Within r²SCAN+rVV10 with HSE06 band edges, a HfS3(001)/CaCd2P2(0001) junction is found to have a valence offset (film less substrate) of -1.89 eV and a conduction offset (film less substrate) of -1.57 eV.
a CsPbCl3(100)/Co3O4(100) junction was studied in r²SCAN+rVV10 with HSE06 band edges, where its valence offset (film less substrate) equals 2.17 eV.
Within r²SCAN+rVV10 with HSE06 band edges, an AlAs(100)/NdOCl(001) junction (remark: 4f levels left out) is found to have a valence offset (film less substrate) of 3.20 eV and a conduction offset (film less substrate) of -0.76 eV.
Within r²SCAN+rVV10 with HSE06 band edges, a BaS(100)/RuSi(100) junction is found to have a valence offset (film less substrate) of -1.70 eV and a conduction offset (film less substrate) of 0.67 eV.
Within r²SCAN+rVV10 with HSE06 band edges, an AgBr(111)/Pd3P2S8(0001) junction is found to have a valence offset (film less substrate) of 1.10 eV and a conduction offset (film less substrate) of 0.52 eV.
Within r²SCAN+rVV10 with HSE06 band edges, a BeO(11-20)/SiC(110) (F-43m) junction is found to have a valence offset (film less substrate) of -3.21 eV and a conduction offset (film less substrate) of 4.16 eV.
an InAs(110)/BaHBr(001) junction was studied in r²SCAN+rVV10 with HSE06 band edges, where its valence offset (film less substrate) equals 1.16 eV and its conduction offset (film less substrate) equals -2.63 eV.
Within r²SCAN+rVV10 with HSE06 band edges, a TlCl(110)/La2SiO5(010) junction is found to have a valence offset (film less substrate) of 1.12 eV and a conduction offset (film less substrate) of -2.86 eV.
Within r²SCAN+rVV10 with HSE06 band edges, Cmce LaOS(111) on P-4m2 InGaP2(100) [zincblende (110)] is found to have a valence offset (film less substrate) of 0.23 eV and a conduction offset (film less substrate) of 0.97 eV.
a MnTiO3(01-12)/AlN(11-20) junction was studied in r²SCAN+rVV10 with HSE06 band edges, where its valence offset (film less substrate) equals 0.69 eV and its conduction offset (film less substrate) equals -1.59 eV.
Within r²SCAN+rVV10 with HSE06 band edges, P4/nmm LaOF(100) on C2/m Ga2O3(100) is found to have a valence offset (film less substrate) of 0.55 eV and a conduction offset (film less substrate) of 2.77 eV.
a cubic CuI(100)/MgGeAs2(001) junction was studied in r²SCAN+rVV10 with HSE06 band edges (remark: not checked against measurements), where its valence offset (film less substrate) equals 0.38 eV and its conduction offset (film less substrate) equals 1.42 eV.
Within r²SCAN+rVV10 with HSE06 band edges, a TiS3(001)/t-ZrO2(001) junction is found to have a valence offset (film less substrate) of 2.97 eV and a conduction offset (film less substrate) of -1.63 eV.
a ZnSiAs2(110)/CuCl(110) junction was studied in r²SCAN+rVV10 with HSE06 band edges (remark: this method missed its lab check), where its valence offset (film less substrate) equals 0.70 eV and its conduction offset (film less substrate) equals 0.03 eV.
Within r²SCAN+rVV10, an InGaSb2(112) [zincblende (110)]/CdZnTe2(100) [zincblende (110)] junction, coincidence cell 3 (remark: not checked against measurements) is found to have a valence offset (film less substrate) of 0.66 eV and a conduction offset (film less substrate) of -0.60 eV.
P-4m2 Ga2AsP(001) [zincblende (100)] on F-43m ZnS(100), fit 2 was studied in r²SCAN+rVV10 with HSE06 band edges (remark: not checked against measurements), where its valence offset (film less substrate) equals 1.11 eV and its conduction offset (film less substrate) equals -0.53 eV.
P63mc BeO(10-10) on R-3m CsICl2(12-32) was studied in r²SCAN+rVV10 with HSE06 band edges, where its valence offset (film less substrate) equals -1.51 eV and its conduction offset (film less substrate) equals 4.88 eV.
a BaNb2O6(021)/GaP(100) junction was studied in r²SCAN+rVV10 with HSE06 band edges, where its valence offset (film less substrate) equals -3.84 eV and its conduction offset (film less substrate) equals -1.71 eV.
Within r²SCAN+rVV10 with HSE06 band edges, P4/nmm LaCuOS(102) on F-43m CdTe(110) is found to have a valence offset (film less substrate) of 0.39 eV and a conduction offset (film less substrate) of 1.95 eV.
Within r²SCAN+rVV10 with HSE06 band edges, a CuGaS2(101)/In2Ge2O7(010) junction is found to have a valence offset (film less substrate) of 2.38 eV and a conduction offset (film less substrate) of 0.69 eV.
an orthorhombic perovskite BaTiO3(010)/AgGaS2(101) junction was studied in r²SCAN+rVV10 with HSE06 band edges, where its valence offset (film less substrate) equals -1.56 eV and its conduction offset (film less substrate) equals -0.31 eV.
a 4H SiC(11-20)/Lu2O3(100) junction was studied in r²SCAN+rVV10 with HSE06 band edges, where its valence offset (film less substrate) equals 1.74 eV and its conduction offset (film less substrate) equals -0.84 eV.
C2/c Y2MoO6(010) on Pnma Sr2Si(001) was studied in r²SCAN+rVV10 with HSE06 band edges, where its valence offset (film less substrate) equals -2.88 eV and its conduction offset (film less substrate) equals -0.34 eV.
Within r²SCAN+rVV10 with HSE06 band edges, a ZnSb(010)/PbZrO3(100) junction is found to have a valence offset (film less substrate) of 1.26 eV and a conduction offset (film less substrate) of -1.61 eV.